Q: What does r²SCAN+rVV10//rev-vdW-DF2 give for solid Ca(hmds)2(tmeda) (C2/c molecular solid, 2 f.u. in each primitive cell, hypothetical packing borrowed from the analogous strontium compound) (remark: the same calculation in rev-vdW-DF2 missed its lab check on differences between like compounds)?
A: The static sublimation energy (no vibrations) is 161.4 kJ/mol and the sublimation enthalpy at 298 K (estimated as the static energy minus 2RT) is 156.4 kJ/mol.

Task: estimate the rev-vdW-DF2 result for the dissociation of adsorbed CH2CH into adsorbed CH2C and H on Cu(111) (remark: not checked against measurements).
Answer: reaction energy (each species adsorbed separately) 0.33 eV

Q: What does HSE06 on r²SCAN+rVV10 geometries give for rs-GaN doped with 18.8 cat.% Zn and compensated by V_N on 6.25% of the N sites (stress-free, Ga39Zn9N45 SQS supercell, one configuration) (remark: not checked against measurements)?
A: The highest filled level relative to the wurtzite phase's (aligned at the anions) is 0.14 eV and the lowest empty level relative to the wurtzite phase's (aligned at the anions) is 0.62 eV.

Task: estimate the rev-vdW-DF2//r²SCAN+rVV10 result for the reaction H2 → H* + H* on w-CoO(0001) with a bridging OH density of 5.7 × 10¹⁴ cm⁻² (Co native oxide model) (1.40 nm² supercell) (remark: r2SCAN+rVV10 missed its lab check on barriers; this method nearly closes the oxide's gap).
Answer: activation barrier (from the adsorbed state) 0.32 eV and transition-state energy (relative to the separated reactants) 0.27 eV

Task: estimate the r²SCAN-D4//ωB97X-D3(BJ) result for the gas-phase dissociation FeCpEt(CO) → FeEt(CO) + Cp (remark: not checked against measurements; a ground state's spin is unsure).
Answer: bond dissociation energy at 0 K 3.56 eV

Task: estimate the ωB97M-V/SMD//B3LYP-D4 result for the aqueous cleavage of the Si-N bond of Si(NH2)(OH)2-NHSiH3 (a cluster model of silicon nitride) by water (helped by H3PO4) (3 further explicit waters, etchant at 1 mol/L, associative path) (remark: this method missed its lab check).
Answer: electronic energy of the reactant complex relative to the separated reactants -80.3 kJ/mol, electronic energy of the first transition state relative to the separated reactants (Si-O forms) -57.3 kJ/mol, electronic energy of the first intermediate relative to the separated reactants (adduct) -88.3 kJ/mol, electronic energy of the second transition state relative to the separated reactants (H transfer) -69.3 kJ/mol, electronic energy of the second intermediate relative to the separated reactants (adduct) -77.9 kJ/mol and electronic energy of the third transition state relative to the separated reactants (H transfer) -67.4 kJ/mol

Task: estimate the r²SCAN+rVV10 result for a freestanding Hf0.5Zr0.5O2 membrane with (100) faces and 8 cation layers, derived from the tetragonal P42/nmc polymorph (Miller indices referred to a 3.6 × 3.6 × 5.2 Å cell, alternating Hf and Zr planes, 2 O each replaced by 2 F per surface per 37 Å² cell) (remark: not checked against measurements; it may have no barrier to the lower form; only metastable).
Answer: mean bond length in cation layer 1 (counted from the surface, mean of both faces) 2.054 Å, mean bond length in cation layer 2 (counted from the surface, mean of both faces) 2.147 Å, mean bond length in cation layer 3 (counted from the surface, mean of both faces) 2.159 Å and mean bond length in cation layer 4 (counted from the surface, mean of both faces) 2.151 Å

Task: estimate the RPBE on rescaled r²SCAN geometries result for a single N atom inserted into amorphous W2N (in one cell, at the most stable site, with nearby atoms W 2.10, W 2.12, W 2.12, W 2.16, W 2.21, W 2.22 Å away, without zero-point energy) (remark: not checked against measurements; a learned potential made the glass).
Answer: solution energy at the most stable site (per atom, from N2 gas) -0.94 eV

Q: What does rev-vdW-DF2 give for atomic Cl adsorbed on Ni(111)?
A: The zero-point energy change on adsorption is 0.03 eV, the net Bader charge on the adsorbate is -0.45 e, the work function change on adsorption (one adsorbate per 0.85 nm²) is -0.05 eV and the highest harmonic wavenumber of the adsorbate is 235 cm-1.

Q: What does ωB97M-V//PBE0-D3(BJ) give for the gas-phase reaction HfCl4 + H2S → HfCl3(SH) + HCl (remark: not checked against measurements)?
A: The reaction enthalpy at 298 K is 66.8 kJ/mol, the Gibbs energy of reaction at 298 K and 1 bar is 61 kJ/mol, the Gibbs energy of reaction at 500 K and 1 bar is 58 kJ/mol and the Gibbs energy of reaction at 700 K and 1 bar is 54 kJ/mol.

Task: estimate the ωB97M-V/SMD//B3LYP-D4 result for the reaction of HF with Ge(OH)3–SiH3 (model compound for SiGe) that cleaves the Ge–Si linkage in aqueous solution (3 added explicit waters, c(etchant) = 1 mol/L, along the associative path) (remark: this method missed its lab check).
Answer: electronic energy of the reactant complex relative to the separated reactants -35.4 kJ/mol, electronic energy of the first transition state relative to the separated reactants (Ge-F forms and 2 H transfers) -13.3 kJ/mol, electronic energy of the first intermediate relative to the separated reactants (adduct) -24.4 kJ/mol, electronic energy of the second transition state relative to the separated reactants (Ge-Si breaks) 117.9 kJ/mol, electronic energy of the second intermediate relative to the separated reactants (with the bond broken and a new group on the center) 119.4 kJ/mol and electronic energy of the third transition state relative to the separated reactants (2 H transfers) 127.2 kJ/mol

Q: What does transition-state theory on HSE06-D3(BJ)//r²SCAN+rVV10 give for diethyl disulfide adsorbed on amorphous Al2O3 with 7.2 OH per nm² (1.11 nm² cell) (remark: not checked against measurements; one patch of a glass that a learned potential made; the slab has a lower form)?
A: The Arrhenius activation energy of molecular desorption (250 °C) is 1.11 eV, the log10 of the rate constant of molecular desorption in s⁻¹ (150 °C) is 4.1, the log10 of the rate constant of molecular desorption in s⁻¹ (250 °C) is 6.6, the log10 of the rate constant of molecular desorption in s⁻¹ (350 °C) is 8.3 and the log10 of the rate constant of molecular desorption in s⁻¹ (450 °C) is 9.5.

Task: estimate the r²SCAN-D4//ωB97X-D3(BJ) result for the gas-phase dissociative electron attachment e⁻ + GaBr3(NHMe2) → GaBr3⁻ + HNMe2 (remark: not checked against measurements).
Answer: thermochemical threshold energy at 0 K -0.60 eV

Q: What does RPBE ΔSCF on r²SCAN+rVV10 geometries give for a C atom (bonded to 2 H and 2 C; C-C 1.51 to 1.52 Å) of intact adsorbed BuSH on clean Ir(111) surface (0.98 nm⁻² coverage) (remark: its lab check passed, but had no case like this)?
A: The core-level C 1s binding energy (from the Fermi level, calibrated to one measured line) is 284.34 eV.

Q: What does PBEsol + Boltzmann transport with a constant mean free path give for hexagonal ZrRhSn in P-62c (r²SCAN geometry) (remark: not checked against measurements)?
A: The transverse orbital magnetoresistance Δρ/ρ (averaged over three axes, with field times mean free path at 100 T nm) is 1.2 %, the transverse orbital magnetoresistance Δρ/ρ (averaged over three axes, with field times mean free path at 1000 T nm) is 48 %, the longitudinal orbital magnetoresistance Δρ/ρ (averaged over three axes, with field times mean free path at 100 T nm) is 0.69 % and the longitudinal orbital magnetoresistance Δρ/ρ (averaged over three axes, with field times mean free path at 1000 T nm) is 29 %.

Task: estimate the HISS result for the F_O defect in amorphous In2O3 (4-fold O site, pre-defect In–O distances 2.09/2.14/2.21/2.27 Å) (remark: a learned potential made the glass; not checked against measurements; one site in one model).
Answer: reaction energy of filling the O vacancy (negative if favourable) (from ½F2, charge 0 when empty and +1 when filled, Fermi level at the conduction band minimum) -4.90 eV and reaction energy of filling the O vacancy (negative if favourable) (from ½F2, charge +2 when empty and +1 when filled, Fermi level at the conduction band minimum) -4.93 eV

Task: estimate the rev-vdW-DF2 result for substitutional Cu at a lattice site 4.0 Å below the stepped Mo(321) surface.
Answer: height of Cu above the clean surface's top atoms -4.02 Å, displacement of Cu from the lattice site 0.02 Å, distance from Cu to the nearest Mo 2.72 Å, Bader charge of Cu -0.33 e and largest displacement of a host atom 0.08 Å

Q: What does CCSD(T)//ωB97X-D3(BJ) give for gaseous AlBr3(NHMe2) (name: tribromo(dimethylamine)aluminium) (remark: not checked against measurements)?
A: The vertical ionization energy is 10.06 eV, the adiabatic ionization energy is 9.45 eV, the adiabatic electron affinity is 0.02 eV and the anion vertical detachment energy is 1.74 eV.

Task: estimate the ωB97M-V//ωB97X-D3(BJ) result for the reactant complex of the gas-phase protolysis MoO2Cl2 + CH3CH(CH3)OH → MoO2(CH3CH(CH3)O)Cl + HCl (singlet spin state) (remark: not checked against measurements).
Answer: enthalpy at 298 K relative to the separated reactants -49.7 kJ/mol

Task: estimate the GGA-PBEsol result for a perovskite (SrTiO3)_8 cell with Ti occupying 1 of the Sr positions and 1 more left vacant (most stable configuration found, fully relaxed, P1 symmetry, pseudocubic a ≤ b ≤ c) (remark: not checked against measurements; functionals give different space groups).
Answer: lattice constant a 3.839 Å, lattice constant b 3.843 Å, lattice constant c 3.989 Å, volume per formula unit 58.83 Å³, mean bond angle at the anions that join octahedra 161.6 degrees and largest deviation of a cell angle from 90° 1.3 degrees

Q: What does rev-vdW-DF2 give for P in place of one Pt atom 4.0 Å below the Si-terminated PtSi(011) surface (axes b < a < c) (remark: this method missed its lab check on pure metals)?
A: The substitution energy (P taken from gaseous PH3 minus 3/2 H2, Pt returned to solid Pt) is 2.26 eV.

Task: estimate the transition-state theory on rev-vdW-DF2//r²SCAN+rVV10 result for H2 adsorbed on amorphous Si3N4 with 4.3 NH2 and 4.3 NH per nm², carrying the product of Mo(PhEt)2 → Mo(PhEt)* + PhEt (1.16 nm² cell) (remark: not checked against measurements; one patch of a glass that a learned potential made; the precursor's own reaction is doubtful; the slab has a lower form).
Answer: log10 of the rate constant of molecular desorption in s⁻¹ (150 °C) 12.9, log10 of the rate constant of molecular desorption in s⁻¹ (250 °C) 13.0, log10 of the rate constant of molecular desorption in s⁻¹ (350 °C) 13.0 and log10 of the rate constant of molecular desorption in s⁻¹ (450 °C) 13.0

Q: What does r²SCAN+rVV10 give for the reaction O-H* + B2H6 → O-BH2* + BH3* + H2 (with further changes of bonds) on a-SiO2 slab with 4.1 surface OH per nm² (1.45 nm² supercell) (remark: one patch of a glass that a learned potential made; other bonds change too; the slab has a lower form)?
A: The length of the new B-O bond in the product is 1.35 Å.

Q: What does GGA-PBEsol give for O diffusion along the Σ5 (001) twist grain boundary in fcc Rh (remark: the same calculation in r2SCAN missed its lab check)?
A: The energy of the substitutional O above the most stable state of O there is 0.35 eV and the energy of the interstitial O above the most stable state of O there is 0.00 eV.

Task: estimate the GGA-PBEsol result for rutile TiO2 with 1 Lu for Ti and 1 Ta for Ti in 8 formula units (lowest arrangement found, stress-free, space group Cm, the ideal rutile cell's axes a ≤ b) (remark: not checked against measurements; the cell is polar, so this may be a frozen ferroelectric's response; its symmetry isn't settled; undoped rutile TiO2 comes out much too soft; includes local shifts around the defects).
Answer: ionic polarization from formal charges 3.6 μC/cm²

Task: estimate the r²SCAN with semicore states result for an O atom (bonded to 2 Ga and 1 Zn at 1.81 to 1.99 Å) in In-Ga-Zn oxide (amorphous, 2:2:1 metal atomic ratio) (pristine, quenched model 8) (remark: such values missed their lab check; a learned potential made the glass).
Answer: quadrupole coupling C_Q of ¹⁷O 5.03 MHz

Q: What does r²SCAN give for a Ga atom (neighbours O at 1.81, 1.83, 1.86 and 1.88 Å; nearest metal In at 2.91 Å) in a-InGaZnO4 cooled at a rate of 3 × 10¹² K/s (pristine, quenched model 2) (remark: not checked against measurements; a learned potential made the glass)?
A: The initial-state Ga 1s binding-energy shift (relative to its element's mean in the defect-free film) is -0.22 eV.

Q: What does PBE0-D3(BJ) give for the gas-phase reaction AlH2(OSiMe3) → AlH + SiMe3(OH) (remark: not checked against measurements)?
A: The reaction enthalpy at 298 K is 271.7 kJ/mol and the reaction entropy at 298 K and 1 bar is 123 J/(mol K).

Task: estimate the r²SCAN on r²SCAN+rVV10 geometries result for a Cl atom (bonded to Si, and to Ni of the surface; one of 2 alike) of intact adsorbed SiHCl3 on clean NiSi(010) surface (indexed in Pnma with b as the shortest axis) (0.89 nm⁻² coverage) (remark: the thin slab distorts; the surface is metastable, as it has a lower form; at best metastable, as a reacted form is lower).
Answer: Bader charge of Cl (ground state) -0.66 e, Bader charge of Cl (with the core hole, counting its charge) -0.06 e, adsorbate's gain of Bader electrons with the core hole (which overstates the charge transfer) 0.59 and range of the initial-state Cl 2p3/2 shifts over the like atoms (highest less lowest) 0.08 eV

Q: What does r²SCAN-D4//ωB97X-D3(BJ) give for the gas-phase dissociative ionization e⁻ + As(OMe) → As⁺ + OCH3 + 2 e⁻ (remark: not checked against measurements; an atom's spin-orbit lowering may be too small)?
A: The thermochemical threshold energy at 0 K is 12.62 eV.

Task: estimate the r²SCAN+rVV10 result for the reaction PH* → P* + H* (decomposition of an adsorbed fragment; the group's H moves to a surface Si atom that is two bonds from its site) bridging the two atoms of one dimer (Si and Si) on otherwise clean Si(001)-(2×1) surface (2.36 nm² surface cell) (remark: the path was followed in a higher electronic state).
Answer: length of the new H-Si bond in the product 1.49 Å

Q: What does harmonic transition-state theory on RPBE//rev-vdW-DF2 give for dissociation of adsorbed CH3CH2CH2CH3 into CH3CH2CH2CH2* and H* on Al-terminated θ-CuAl2(001) (remark: the reactant is unbound in this method, so this means little)?
A: The log10 of the forward rate constant in s⁻¹ (200 °C) is -4.0, the log10 of the forward rate constant in s⁻¹ (300 °C) is -1.2 and the log10 of the forward rate constant in s⁻¹ (400 °C) is 0.8.